At the B2GP-PLYP-D3(BJ)//ωB97X-D3(BJ) level, the gas-phase dissociation Mg(OH)(hfac) → Mg(hfac) + OH (hfac: hexafluoroacetylacetonato) (remark: not checked against measurements) shows a bond dissociation energy at 0 K of 4.80 eV.
According to r²SCAN-D4//ωB97X-D3(BJ), the gas-phase dissociation ScCl2(NHtBu) → ScCl2 + NHtBu (remark: not checked against measurements) has a bond dissociation energy at 0 K of 4.12 eV.
At the PBE0-D3(BJ)//ωB97X-D3(BJ) level, the gas-phase dissociation MnCp(C2H4)(CO)2 → Mn(C2H4)(CO)2 + Cp (remark: not checked against measurements; the double hybrid and the other functionals disagree) shows a bond dissociation energy at 0 K of 3.36 eV.
At the CCSD(T)//ωB97X-D3(BJ) level, the gas-phase dissociation SbPhCl2 → SbPhCl + Cl (remark: not checked against measurements) shows a bond dissociation energy at 0 K of 3.36 eV.
According to ωB97M-V//ωB97X-D3(BJ), the gas-phase dissociation B(NH2)(NHtBu)2 → B(NH2)(NHtBu) + NHtBu (remark: not checked against measurements) has a bond dissociation energy at 0 K of 5.04 eV.
At the B2GP-PLYP-D3(BJ)//ωB97X-D3(BJ) level, the gas-phase dissociation Co(MeCp)(C4H6) → Co(MeCp) + 1,3-C4H6 (ligand: butadiene) (remark: not checked against measurements) shows a bond dissociation energy at 0 K of 3.50 eV.
According to CCSD(T)//ωB97X-D3(BJ), bond scission in a free Sc(NCO)₃ molecule to form Sc(NCO)₂ and NCO (remark: not checked against measurements) has a bond dissociation energy at 0 K of 5.44 eV.
At the B2GP-PLYP-D3(BJ)//ωB97X-D3(BJ) level, the gas-phase dissociation CoCp(chd) → CoCp + chd (chd: 1,3-cyclohexadiene) (remark: not checked against measurements) shows a bond dissociation energy at 0 K of 3.52 eV.
At the B2GP-PLYP-D3(BJ)//ωB97X-D3(BJ) level, the gas-phase dissociation SbMe2(OiPr) → SbMe(OiPr) + CH3 (remark: not checked against measurements) shows a bond dissociation energy at 0 K of 2.44 eV.
According to PBE0-D3(BJ)//ωB97X-D3(BJ), the gas-phase dissociation MgCp2(NH3) → MgCp2 + NH3 (remark: not checked against measurements) has a bond dissociation energy at 0 K of 0.36 eV.
At the CCSD(T)//ωB97X-D3(BJ) level, the gas-phase dissociation PMe2(NEt2) → PMe2 + NEt2 (remark: not checked against measurements) shows a bond dissociation energy at 0 K of 2.97 eV.
At the PBE0-D3(BJ)//ωB97X-D3(BJ) level, the gas-phase dissociation VEt4 → VEt3 + C2H5 (remark: not checked against measurements) shows a bond dissociation energy at 0 K of 1.92 eV.
According to B2GP-PLYP-D3(BJ)//ωB97X-D3(BJ), the gas-phase dissociation ScH(tBu)2 → ScH(tBu) + tBu (remark: not checked against measurements) has a bond dissociation energy at 0 K of 2.66 eV.
At the CCSD(T)//ωB97X-D3(BJ) level, the gas-phase dissociation AlMe2(OPh) → AlMe(OPh) + CH3 (remark: not checked against measurements) shows a bond dissociation energy at 0 K of 3.56 eV.
At the CCSD(T)//ωB97X-D3(BJ) level, the gas-phase dissociation AlF3(PMe3) → AlF2(PMe3) + F (remark: not checked against measurements) shows a bond dissociation energy at 0 K of 7.15 eV.
At the ωB97M-V//ωB97X-D3(BJ) level, the gas-phase dissociation NbCl5(NMe3) → NbCl4(NMe3) + Cl (remark: not checked against measurements) shows a bond dissociation energy at 0 K of 2.56 eV.
According to CCSD(T)//ωB97X-D3(BJ), the gas-phase dissociation Cr(acac) → Cr + acac (acac: acetylacetonato) (remark: not checked against measurements) has a bond dissociation energy at 0 K of 3.64 eV.
At the PBE0-D3(BJ)//ωB97X-D3(BJ) level, Nb–CMe3 bond dissociation in gas-phase Nb(CMe3)Cl₄, giving NbCl₄ + CMe3 (remark: not checked against measurements) shows a bond dissociation energy at 0 K of 1.10 eV.
At the r²SCAN-D4//ωB97X-D3(BJ) level, the gas-phase dissociation Co(CO)(NO)(PMe3) → Co(NO)(PMe3) + CO (remark: not checked against measurements) shows a bond dissociation energy at 0 K of 2.22 eV.
According to PBE0-D3(BJ)//ωB97X-D3(BJ), the gas-phase dissociation SbCl2(NEt2) → SbCl2 + NEt2 (remark: not checked against measurements) has a bond dissociation energy at 0 K of 2.28 eV.
According to PBE0-D3(BJ)//ωB97X-D3(BJ), the gas-phase dissociation Fe(C2Me2)(CO)4 → Fe(CO)4 + MeC≡CMe (C2Me2: 2-butyne) (remark: not checked against measurements; the double hybrid and the other functionals disagree; a ground state's spin is unsure) has a bond dissociation energy at 0 K of 1.04 eV.
According to r²SCAN-D4//ωB97X-D3(BJ), the gas-phase dissociation NiMe2(tmeda) → NiMe2 + tmeda (tmeda: tetramethylethylenediamine) (remark: not checked against measurements; a ground state's spin is unsure) has a bond dissociation energy at 0 K of 2.03 eV.
According to CCSD(T)//ωB97X-D3(BJ), the gas-phase dissociation GeMe3(NCO) → GeMe2(NCO) + CH3 (remark: not checked against measurements) has a bond dissociation energy at 0 K of 3.49 eV.
At the CCSD(T)//ωB97X-D3(BJ) level, the gas-phase dissociation CoCl2(NHMe2) → CoCl(NHMe2) + Cl (remark: not checked against measurements) shows a bond dissociation energy at 0 K of 3.78 eV.
According to PBE0-D3(BJ)//ωB97X-D3(BJ), the gas-phase dissociation PtMe3(NH2) → PtMe3 + NH2 (remark: not checked against measurements) has a bond dissociation energy at 0 K of 2.49 eV.
At the PBE0-D3(BJ)//ωB97X-D3(BJ) level, the gas-phase dissociation LaH(NEtMe)2 → La(NEtMe)2 + H (remark: not checked against measurements) shows a bond dissociation energy at 0 K of 2.82 eV.
At the B2GP-PLYP-D3(BJ)//ωB97X-D3(BJ) level, the gas-phase dissociation La(OH)(OEt)2 → La(OH)(OEt) + OEt (remark: not checked against measurements; a structure keeps a stray imaginary mode) shows a bond dissociation energy at 0 K of 4.61 eV.
At the CCSD(T)//ωB97X-D3(BJ) level, the gas-phase dissociation BMe2(dmp) → BMe(dmp) + CH3 (dmp: 3-dimethylaminopropyl) (remark: not checked against measurements) shows a bond dissociation energy at 0 K of 4.05 eV.
At the B2GP-PLYP-D3(BJ)//ωB97X-D3(BJ) level, Sb–CMe3 bond dissociation in gas-phase Sb(CMe3)Cl₂, giving SbCl₂ + CMe3 (remark: not checked against measurements) shows a bond dissociation energy at 0 K of 2.27 eV.
At the B2GP-PLYP-D3(BJ)//ωB97X-D3(BJ) level, the gas-phase dissociation Zr(SiH3)(NMe2)3 → Zr(SiH3)(NMe2)2 + NMe2 (remark: not checked against measurements) shows a bond dissociation energy at 0 K of 4.17 eV.
According to r²SCAN-D4//ωB97X-D3(BJ), the gas-phase dissociation AsMe2(NEt2) → AsMe2 + NEt2 (remark: not checked against measurements) has a bond dissociation energy at 0 K of 2.09 eV.
According to CCSD(T)//ωB97X-D3(BJ), the gas-phase dissociation Al(allyl)3 → Al(allyl)2 + allyl (remark: not checked against measurements) has a bond dissociation energy at 0 K of 2.78 eV.